r2SCAN predicts that tetragonal AlLaLi2O4 in I-42m, No. 121 has an average κL at 300 K of 5.278 W/m·K, a κ_lat ⊥ c at 300 K of 5.800 W/m·K, a c-axis lattice thermal conductivity at 300 K of 4.233 W/m·K and a mean κ_lat of the monoisotopic crystal at T = 300 K of 5.295 W/m·K.
PBEsol gives rhombohedral Hg2Mg2Se3Te in R3m, No. 160 an E_form of -0.61 eV per atom.
r2SCAN gives ScAgSeTe in R-3m (at 1.5 GPa) an a-axis length of 4.395 Å, a lattice parameter c of 34.83 Å, a ρ of 6.144 g/cc, a nearest-neighbor distance averaged over all atoms of 2.749 Å, a shortest Se–X distance (X in the first shell) of 2.659 Å and a distance from Se to its farthest first-shell neighbor of 2.831 Å.
HISS predicts that rhombohedral FrInSe2 in R-3m, No. 166 has a Debye temperature from elastic constants of 174.3 K.
SevenNet-0 (machine-learned potential) gives orthorhombic Ir2Nb3Ti3 in Pmm2, No. 25 (remark: without LO-TO splitting) a maximum zone-center phonon frequency (no LO-TO splitting) of 231 cm⁻¹.
r²SCAN+rVV10 gives tetragonal CoTi2 in I4/mmm, No. 139 (at 4 GPa) a total magnetic moment per atom of 0.18 μ_B/atom.
PBEsol predicts that orthorhombic Cr2GaInO8 in Imm2, No. 44 has a total magnetic moment per atom of 0.17 μ_B/atom.
LDA (VWN) gives rhombohedral CdMg2O4Zn in R-3m, No. 166 (at 5 GPa) a calculated smallest direct gap of 1.921 eV.
In the lab, unstrained Nb (Im-3m) shows a band gap of 0 eV (a metal, no gap). optB88-vdW predicts that orthorhombic Nb in Fddd, No. 70 (+1.5% biaxial strain in the (010) plane) has a calculated energy gap of 0.00 eV.
In the lab, unstrained BrNa (Fm-3m) shows a density of 3.2 g/cm³ (single crystal, 293 K). r2SCAN gives NaCl-type BrNa (-1% uniaxial strain along [110]) a ρ of 3.293 g/cc, a nearest-neighbor distance averaged over all atoms of 2.955 Å, a shortest Na–X distance (X in the first shell) of 2.955 Å, a distance from Na to its farthest first-shell neighbor of 2.970 Å and an average lateral strain of 0.212 %.
HSE06 gives monoclinic AlPdTe4 in C2/m, No. 12 (-0.8% biaxial strain in the (001) plane) a density of states N(E) averaged over approximately EF ± 0.2 eV of 0.333 states/eV per atom.
r²SCAN+rVV10+SOC gives hexagonal NbSe2Te2W in P-6m2, No. 187 a calculated energy gap of 0.00 eV.
HSE12+SOC predicts that HfNb2VN4 in P3m1 has an atomic volume of 10.2 Å³ per atom.
r2SCAN predicts that orthorhombic AlGaS2 in Pnma, No. 62 has a ρ of 3.073 g/cc, a nearest-neighbor distance averaged over all atoms of 2.367 Å, an a-axis length of 6.075 Å, a lattice parameter b of 3.684 Å, a lattice parameter c of 15.53 Å and a mean first-shell distance ⟨R⟩ for the S site of 2.406 Å.
HSE06 gives orthorhombic AlAu2SnSr in Imm2, No. 44 a min. optical phonon freq. at Γ (imag. as negative) of 43.88 cm⁻¹.
BEEF-vdW predicts that tetragonal AgW4 in I4/mmm, No. 139 has a density of states N(E) averaged over approximately EF ± 0.2 eV of 0.937 states/eV per atom.
OFR2 predicts that tetragonal SrZn2 in P4/nmm, No. 129 has a density of states N(E) averaged over approximately EF ± 0.2 eV of 0.690 states/eV per atom.
HSE06+D3(BJ) predicts that monoclinic In2S5SeY2 in Cm, No. 8 has a highest Γ-point phonon frequency of the simulation cell of 384.2 cm⁻¹ and an alloy formation enthalpy from the P3m1 parent compounds YInSe3 and YInS3 of 16.18 meV/atom.
HSE06+D3(BJ) predicts that trigonal MoS3TeZr in P3m1, No. 156 has a calculated energy gap of 0.00 eV.
LDA predicts that tetragonal AgCuS4SnZn in I-4, No. 82 has an atomic volume of 20.2 Å³ per atom.
HSE06 gives tetragonal CdCsLiSe2 in I-4m2, No. 119 an E_form of -1.19 eV per atom.
LDA predicts that monoclinic AlInSi2Sr2Zn4 in C2, No. 5 (remark: doubtful: it includes the strain energy of another functional's geometry) has an E_form of -0.34 eV per atom.
When Mg0.5Zn0.5O (alloy) is measured, the band gap is 4.5 eV (film, metastable solid solution). DSH gives hexagonal MgO2Zn in P63mc, No. 186 (at 3 GPa) a calculated energy gap of 4.94 eV.
vdW-DF-C09 gives hcp Ir (remark: doubtful: it includes the strain energy of another functional's geometry) an energy relative to the face-centred cubic (fcc) structure of 76.21 meV/atom.
vdW-DF3-opt1 gives Sn5GeSi3C3 in Cm (+2% biaxial strain in the (010) plane, other dimensions held) a density of states N(E) averaged over approximately EF ± 0.4 eV of 0.132 states/eV per atom.
r²SCAN+rVV10 gives rhombohedral Bi2GeSnTe5 in R3m, No. 160 (+0.8% uniaxial strain along [1-100]) a strain energy per atom of 0.336 meV/atom and a uniaxial stress σ (positive in tension) of 0.410 GPa.
r2SCAN gives trigonal STi2 in P-3m1, No. 164 a C13 of 98.62 GPa, a C33 of 223.8 GPa, a C44 of 76.31 GPa, a Poisson's ratio (Hill) of 0.303, a vL (polycrystal) of 6.962 km s⁻¹ and a polycrystalline shear wave velocity of 3.699 km s⁻¹.
PBEsol predicts that CaSb2SnO6 in R3 (+1.5% shear strain between [1-100] and [0001]) has an ε(0) of 10.4.
r2SCAN predicts that In3AsSb2 in P3m1 has an atomic volume of 33.0 Å³ per atom.
SCAN predicts that tetragonal AlBa6GaO10 in I-42m, No. 121 has a density of states N(E) averaged over approximately EF ± 0.4 eV of 0.898 states/eV per atom.
SevenNet-l3i5 (machine-learned potential) gives rhombohedral Cl6MgSn in R-3, No. 148 an E_form of -1.22 eV per atom.
r2SCAN gives zinc-blende AlP in F-43m (-2.4% biaxial strain in the (111) plane, other dimensions held) a strain energy per atom of 17.63 meV/atom and an average in-plane stress (tensile positive) of -6.004 GPa.